DFT results

Crystal, Space group, Case, Theory, Result, observed
Ca3P2O8, R-3m, -, PBE, formation energy -2.82 eV/atom, Ca3P2O8 (phase not stated): formation enthalpy = -4097.8 kJ/mol (298 K)
Ga4Al4N4As3P, R3m, -, MACE-MPA-0 (machine-learned potential), volume 16.5 Å³/atom, -
ordered Sn0.5Ge0.5S0.5Te0.5, R3m, "(11-20) face, film 6.2 angstroms in thickness", PBE, electron affinity 4.05 eV, -
ordered Cs1.5K0.5PO3F, Pmn2_1, -, r2SCAN, energy of mixing from K2PO3F and Cs2PO3F in the Pnma structure 5.046 meV/atom, -